Computed values

SevenNet-l3i5 (machine-learned potential) gives ordered Zr0.5Ti0.5Si (P2_1/m) a volume of 16.5 Å³ per atom. N12 predicts that LiNbOsSn (F-43m) has a mean electron effective mass of 0.39 electron masses.